DFT results

ordered PtGe$_{0.25}$Si$_{0.75}$ (space group Pm), uniaxial ε_[100] = +2.4%, ε$_⊥$ = 0 by DFT (PBEsol) => average nearest-neighbor distance 2.442 angstrom, minimum first-shell distance around Ge 2.520 angstrom, d$_{max}$ from Ge to its first coordination shell 2.950 angstrom
B1 LiH, uniaxial ε_[111] = +1.6%, ε$_⊥$ = 0 by DFT (PBEsol) => average nearest-neighbor distance 1.997 angstrom, minimum first-shell distance around H 1.997 angstrom, d$_{max}$ from H to its first coordination shell 1.997 angstrom
ordered MgSnS$_{0.5}$Te$_{1.5}$ (space group Pmmm), biaxially strained by +4.5% in the (001) plane, cell otherwise fixed by DFT (PBEsol) => average nearest-neighbor distance 2.993 angstrom, minimum first-shell distance around S 2.901 angstrom, d$_{max}$ from S to its first coordination shell 3.177 angstrom
ordered Zr$_{0.5}$Ti$_{0.5}$O$_2$ (space group P-3m1) by DFT (PBEsol) (remark: doubtful) => average nearest-neighbor distance 1.845 angstrom
SrLaGaO$_4$ (space group I4mm), biaxially strained by -1.5% in the (100) plane, cell otherwise fixed by DFT (PBEsol) => average nearest-neighbor distance 2.076 angstrom, minimum first-shell distance around O 1.897 angstrom, d$_{max}$ from O to its first coordination shell 2.370 angstrom
KNaSbNbO$_6$ (space group F-43m), biaxially strained by +3% in the (110) plane, cell otherwise fixed by DFT (PBE) => average nearest-neighbor distance 2.184 angstrom, minimum first-shell distance around O 2.016 angstrom, d$_{max}$ from O to its first coordination shell 2.080 angstrom
ordered Zr$_{0.75}$Hf$_{0.25}$O$_2$ (space group I-42m), with the lattice vectors of Zr$_3$GeO$_8$ by DFT (PBE) => average nearest-neighbor distance 2.061 angstrom
La4Mn3FeSi4 (space group Pmm2), +3% biaxial strain in the (001) plane, other dimensions held by DFT (PBEsol) => average nearest-neighbor distance 2.590 angstrom, minimum first-shell distance around La 3.013 angstrom, d$_{max}$ from La to its first coordination shell 3.315 angstrom
ordered In$_{0.5}$Al$_{0.5}$O (space group R-3m), with the lattice vectors of AgAlO$_2$ by r2SCAN meta-GGA => average nearest-neighbor distance 2.072 angstrom, average In-site bond length (12 nearest neighbors) 2.733 angstrom
Bi$_2$Al$_4$O$_9$ (space group Pbam), biaxially strained by +2% in the (001) plane, cell otherwise fixed by DFT (PBEsol) => average nearest-neighbor distance 1.868 angstrom, minimum first-shell distance around Al 1.755 angstrom, d$_{max}$ from Al to its first coordination shell 1.981 angstrom
Mo$_2$Co$_3$Ni$_3$ (space group Pmmm), with the lattice vectors of Fe$_2$Co$_3$Ni$_3$ by DFT (PBEsol) => average nearest-neighbor distance 2.455 angstrom, average Mo-site bond length (12 nearest neighbors) 2.466 angstrom
Zr$_2$TiMoSe$_8$ (space group P2/m), uniaxial ε_[010] = -4.5%, ε$_⊥$ = 0 by PBE+D3(BJ) => average nearest-neighbor distance 2.571 angstrom, minimum first-shell distance around Se 2.530 angstrom, d$_{max}$ from Se to its first coordination shell 2.667 angstrom